## PtS₈SnZr₂ in C2/c
PET-OMat-S (machine-learned potential) results
VRH shear modulus G: 20.43 GPa
isotropic Young's modulus in the Voigt–Reuss–Hill (VRH) scheme: 51.36 GPa
frequency of the highest optical mode at Γ in the computed cell: 324.3 cm-1
energy relative to the C2/m ordering with 67% unlike pairs: -3.962 meV/atom

## BaO₃W in Pm3̄m
PET-OMAD-S (machine-learned potential) results
VRH shear modulus G: 80.23 GPa
isotropic Young's modulus in the Voigt–Reuss–Hill (VRH) scheme: 212.7 GPa
single-crystal elastic constant C11: 352.2 GPa
single-crystal elastic constant C12: 128.3 GPa
single-crystal elastic constant C44: 64.05 GPa
Voigt-Reuss-Hill Poisson ratio ν_VRH: 0.325